Within AM05, LiTi2S4 (Fd-3m, no. 227) is found to have an enthalpy of formation of -1.5 eV per atom. The neutral point defect V_Ta in ordered Ta0.5Nb0.5P (Imm2, no. 44) (36-atom cell, μi = μi(pure element)) was studied in MS2 (remark: doubtful: it includes the strain energy of another functional's geometry), where its E_f equals 4.5 eV. Within HSE, Na3InCo2O6 (C2/m) is found to have a theoretical E_gap of 4.0 eV. Within PW91, the ordered Si1.5Ge0.5C (100) surface (C2, no. 5) (10.2 Å thin film) is found to have an IP of 4.9 eV. Within SevenNet-0+D3(BJ) (machine-learned potential), the (0001) surface of corundum-type In2O3 (R-3c) (14.5 Å film) is found to have a surface energy γ of 1.3 J m-2. ordered Sn0.5Ge0.5Te0.75Se0.25 (Cm, no. 8) was studied in HSE, where its theoretical E_gap equals 0.3 eV. the ordered Si0.5Ge0.25Sn0.25 (010) surface (Cm, no. 8) (10.3 Å thin film) was studied in GGA-PBEsol, where its surface energy γ equals 0.7 J m-2. Within PBE+D3(BJ), an isolated sheet of Bi2Sb4Se3Te6 (C2/m, no. 12) (2 layers thick) is found to have an E_vac − E_CBM of 4.4 eV. Within PET-OMat-S (machine-learned potential), the neutral point defect Se_Sn (site 2 of 2) in SnSSe (R3m, no. 160) (24-atom cell, μi = μi(pure element)) is found to have an E_f of 1.9 eV. Within GGA-PBE, Na2Au2PbGe (Cm, no. 8) is found to have a V/N of 24 A^3/atom. A neutral C vacancy (site 1 of 8) in SnSi7C8 (Cm) (32-atom cell) was studied in LAK (remark: doubtful: the cell, or its vacuum, may be too small for this result), where its theoretical width of the largest electronic gap close to EF equals 1.760 eV and its theoretical energy separation between the highest filled and lowest empty states equals 1.760 eV. the WN (10-10) surface (P6_3mc, no. 186) (10.0 Å thin film) was studied in GGA-PBEsol, where its DOS near EF (about ±0.4 eV) equals 0.602 states/eV per atom. Within GGA-PBE, the NbWMo (010) surface (Fmm2, no. 42) (11.4 Å thin film) is found to have a DOS near EF (about ±0.2 eV) of 0.829 states/eV per atom. Experimentally, ZrO2 (monoclinic, P21/c) has a mean surface energy of 1.9 J/m² (surface enthalpy, derived from experimental data). The (100) surface of ZrO2 (Pca21) (7.9 Å film) was studied in optB88-vdW (remark: doubtful: it includes the strain energy of another functional's geometry), where its surface energy γ equals 1.5 J m-2. A neutral Sn vacancy (next to 5 S and 1 Se) in TiSn3S6Se2 (Cm) (24-atom cell) was studied in GGA-PBE, where its average outward relaxation of the first-neighbor shell around the defect equals -0.148 Å and its largest displacement of a host atom equals 1.064 Å. Within DFT-LDA, an isolated sheet of Ga6TeSe5 (remark: doubtful: it includes the strain energy of another functional's geometry) is found to have a ΔE_mix vs. isostructural 2D GaTe and 2D GaSe of 5.329 meV atom⁻¹.